Compound  Symmetry  Functional  Heat of formation [eV/atom]
hexagonal In3 Se7 W2  #174  vdW-DF3-opt2  -0.49
Ca2Zr3O8  P-1  HSE06 hybrid DFT  -3.41